LuPt₂Be (space group Cmcm) by r2SCAN -> DOS(EF) (with SOC) 0.29 per eV per atom, spin-orbit-corrected cohesive energy E_coh 5.65 eV/atom
Ru₂Rh₃Pt₂ (space group C2/m) by r2SCAN -> DOS(EF) (with SOC) 1.13 per eV per atom, spin-orbit-corrected cohesive energy E_coh 5.47 eV/atom
La4Bi3Te (space group I4/mmm) by r2SCAN+rVV10 -> DOS(EF) (with SOC) 0.31 per eV per atom
Sc2HfCu (space group P4/mmm) by r2SCAN -> DOS(EF) (with SOC) 0.92 per eV per atom, spin-orbit-corrected cohesive energy E_coh 4.57 eV/atom